{"compound": "rhombohedral Pb3SnTe4", "space_group": "R-3m", "method": "r2SCAN+rVV10", "E_f [eV per atom]": -0.43}